| crystal | method | work of separation [J/m²] | shortest distance across [Å] | interface dipole [eV] |
|---|---|---|---|---|
| SmSF(001) deposited on silver pertechnetate (001) | r²SCAN+rVV10 | 0.747 | 2.53 | 0.209 |